We ran r2SCAN on TlCd2O2(BO3) (space group Pbam, No. 55) and found that its crystal density is 7.49 g/cm³, its energy above the convex hull of competing phases is 6 meV per atom and its atomization energy per atom is 4.26 eV/atom.
When Ca3Dy2O6 (space group C2/m, No. 12) is calculated with r2SCAN, the heat of formation is -3.44 eV/atom.
We ran PBEsol on Ti2W3N5 (space group Ama2, No. 40) and found that its modulus of rigidity is 261 GPa and its Young's modulus is 634 GPa.
When UReB4 (space group P2/m) is calculated with r2SCAN, with faces that PET-OMat relaxed and DFT didn't, the nanoparticle formation energy at a size of 5 nm, from slabs relaxed only with a machine-learned interatomic potential is -0.285 eV/atom.